Simulation summary

* bare (0001)-oriented ruthenium surface, surface Ru atom (bonded to 9 Ru, and to N of the adsorbate; 0.1 Å above the adsorbate-free surface's top heavy atom) beside intact adsorbed HNEtMe, at a coverage of 0.99/nm²: PBEsol ΔSCF on r²SCAN+rVV10 geometries (remark: its lab check passed, but had no case like this) E_B(Ru 3d5/2) (E_F = 0, calibrated to one experimental line) 279.85 eV, E_B(Ru 3d5/2) − E_B(substrate Ru 3d5/2) -0.14 eV